First-principles data

1. CsSbH2Cl8 [P-1], point defect Va_Cs: HSE06 hybrid DFT (remark: further charges may be stable) (0/1-) level relative to the valence band maximum 0.84 eV, (0/1-) level's depth below the conduction band minimum 2.55 eV